*Al(C2H5)Cl2 → *Al(C2H5)Cl + *Cl on RuAl(100) (Al-terminated) by rev-vdW-DF2 → Al-Cl distance in the transition state (breaking bond) 3.95 Å, magnitude of the transition state's imaginary frequency (rigid slab) 15 cm-1, net Bader charge on the adsorbate in the transition state -0.54 e, zero-point correction to the forward barrier -0.01 eV
*Al(C2H5)Cl2 → *Al(C2H5)Cl + *Cl on Al3Ti(110) (Al-terminated) by rev-vdW-DF2 → Al-Cl distance in the transition state (breaking bond) 3.23 Å, magnitude of the transition state's imaginary frequency (rigid slab) 64 cm-1, net Bader charge on the adsorbate in the transition state -1.32 e, zero-point correction to the forward barrier -0.01 eV
reaction AlCpCl2* → AlCpCl* + Cl* on Al/Sc-terminated Al3Sc(111) by rev-vdW-DF2 → Al-Cl distance in the transition state (breaking bond) 3.08 Å, magnitude of the transition state's imaginary frequency (rigid slab) 43 cm-1, net Bader charge on the adsorbate in the transition state -1.20 e, zero-point correction to the forward barrier -0.01 eV
the reaction Al(dmap)Cl2* → Al(dmap)Cl* + Cl* on Al/Ni-terminated NiAl(110), dmap: 1-dimethylamino-2-propoxide by rev-vdW-DF2 (remark: the saddle has no imaginary mode on a rigid slab) → Al-Cl distance in the transition state (breaking bond) 3.90 Å, net Bader charge on the adsorbate in the transition state -0.42 e, zero-point correction to the forward barrier -0.01 eV
Al(CH2CHCH2)Cl* → Al(CH2CHCH2)* + Cl* on Al/Rh-terminated RhAl(110) by rev-vdW-DF2 → Al-Cl distance in the transition state (breaking bond) 2.78 Å, magnitude of the transition state's imaginary frequency (rigid slab) 86 cm-1, net Bader charge on the adsorbate in the transition state 0.39 e, zero-point correction to the forward barrier -0.01 eV
Al(CH2CHCH2)Cl* → Al(CH2CHCH2)* + Cl* on Al/Ir-terminated IrAl(110) by rev-vdW-DF2 → Al-Cl distance in the transition state (breaking bond) 2.69 Å, magnitude of the transition state's imaginary frequency (rigid slab) 91 cm-1, net Bader charge on the adsorbate in the transition state 0.58 e, zero-point correction to the forward barrier -0.02 eV
reaction Al(dmap)Cl2* → Al(dmap)Cl* + Cl* on Al-terminated θ-CuAl2(001), dmap: 1-dimethylamino-2-propoxide by rev-vdW-DF2 → Al-Cl distance in the transition state (breaking bond) 4.19 Å, magnitude of the transition state's imaginary frequency (rigid slab) 45 cm-1, net Bader charge on the adsorbate in the transition state -1.39 e, zero-point correction to the forward barrier -0.01 eV
*AlClF → *AlF + *Cl on Al3Ta(110) (Al-terminated) by rev-vdW-DF2 → Al-Cl distance in the transition state (breaking bond) 3.64 Å, magnitude of the transition state's imaginary frequency (rigid slab) 48 cm-1, net Bader charge on the adsorbate in the transition state -1.15 e, zero-point correction to the forward barrier -0.02 eV